DFT results

1. TaN (tantalum nitride) in P-6m2, No. 187, Ni diffusion by exchange with a vacancy, replacing tantalum, with a tantalum-site vacancy as its partner: optB86b-vdW on r2SCAN geometries (remark: not checked against measurements; a lower path may be missing; activation energies built on it missed their lab check) activation energy for migration within the (001) plane 2.92 eV, upper bound on the migration barrier for three-dimensional diffusion 3.99 eV, energy of the highest solute–vacancy exchange transition state above the lowest-energy solute–vacancy pair 1.45 eV
2. diffusion of interstitial Al along the Σ3(111)[1-10] symmetric tilt grain boundary of NiAl with the CsCl structure: GGA-PBEsol (remark: not checked against measurements; the defect's lowest form includes an antisite, and might come apart) migration energy along [1-10] 1.42 eV, migration energy along [11-2] 1.42 eV, excess migration barrier over bulk for the easiest direction 1.09 eV, migration barrier in the easiest direction minus the bulk's, plus the segregation energy -2.99 eV
3. diffusion of the Al vacancy along the coincidence interface of Al3Sc(111) with O-terminated α-quartz SiO2(0001), 3:4 heterointerface supercell, azimuthal angle 30°, misfit strain of 1.7% and 1.7% accommodated in SiO2: GGA-PBEsol (remark: the same calculation in r2SCAN missed its lab check; an idealized interface; a lower structure may exist) migration energy along [10-1] 1.57 eV, migration energy along [-12-1] 1.57 eV, excess migration barrier over bulk for the easiest direction 0.58 eV, migration barrier in the easiest direction minus the bulk's, plus the segregation energy -1.09 eV
4. TiSi2 (titanium disilicide) in Fddd, No. 70, interstitial Li diffusion, axes labelled in order of increasing length, a to c: r²SCAN (remark: not checked against measurements) migration energy along [110] 0.39 eV, migration energy for three-dimensional diffusion 0.63 eV, transition-state solution energy of Li, highest saddle, vs. elemental bulk Li 2.84 eV
5. 4H-silicon carbide, interstitial Ru diffusion, path: the lowest for long-range travel within one plane, charge 0: HSE (remark: not checked against measurements) migration barrier Em 1.76 eV
6. Re (rhenium) in P63/mmc, No. 194, Ta diffusion by exchange with a vacancy, replacing rhenium, with a rhenium-site vacancy as its partner: optB86b-vdW on r2SCAN geometries (remark: not checked against measurements) activation energy for migration within the (001) plane 1.72 eV, upper bound on the migration barrier for three-dimensional diffusion 1.82 eV, energy of the highest solute–vacancy exchange transition state above the lowest-energy solute–vacancy pair 0.57 eV, vacancy–solute binding energy, positive for attraction 0.26 eV
7. β-gallium oxide, interstitial S diffusion, path: the lowest for long-range travel along one line, charge +2: r²SCAN (remark: not checked against measurements) migration barrier Em 0.88 eV
8. ZrN (zirconium nitride) in Fm-3m, No. 225, W diffusion by exchange with a vacancy, replacing zirconium, with a zirconium-site vacancy as its partner: RPBE on r2SCAN geometries (remark: not checked against measurements; activation energies built on it missed their lab check) migration energy for three-dimensional diffusion 3.66 eV, energy of the highest solute–vacancy exchange transition state above the lowest-energy solute–vacancy pair 3.66 eV
9. WC (tungsten carbide) in P-6m2, No. 187, interstitial Mn diffusion: optB86b-vdW on r2SCAN geometries (remark: not checked against measurements) activation energy for migration within the (001) plane 2.88 eV, upper bound on the migration barrier for three-dimensional diffusion 4.25 eV, transition-state solution energy of Mn, highest saddle, vs. elemental bulk Mn 9.32 eV
10. diffusion of the Si self-interstitial along the coincidence interface of Si-terminated CoSi2(111) with N-terminated wurtzite AlN(000-1), 9:13 heterointerface supercell, azimuthal angle 13.9°, misfit strain of 0.7% and 0.7% accommodated in AlN: GGA-PBEsol (remark: the same calculation in r2SCAN missed its lab check; an idealized interface) migration energy along [-101] 1.55 eV, migration energy along [1-21] 1.55 eV
11. Cu (copper), migration of the Al_Cu–V_Cu pair, path: the lowest for long-range travel: RPBE migration barrier Em 0.65 eV
12. MoN (molybdenum mononitride) in Pnma, No. 62, Cu diffusion by exchange with a vacancy, Mo-site substitution plus Mo vacancy, b < c < a cell convention: PBEsol on r2SCAN geometries (remark: not checked against measurements; the perfect host can distort, which makes this less sure; a structure wasn't relaxed in its final electronic state; activation energies built on it missed their lab check) migration energy along [010] 2.82 eV, upper bound on Em for in-plane migration in (100) 3.07 eV, upper bound on the migration barrier for three-dimensional diffusion 3.33 eV, energy of the highest solute–vacancy exchange transition state above the lowest-energy solute–vacancy pair 2.82 eV